First-principles data

| Crystal | Functional | Remark | ΔH of reaction at 298 K [kJ/mol] |
|---|---|---|---|
| formation of SiH2(CH3)(N(CH3)2) and InH(CH3)2 from SiH3N(CH3)2 and In(CH3)3 by gas-phase ligand exchange | CCSD(T)//ωB97X-D3(BJ) | not checked against measurements | -21.1 |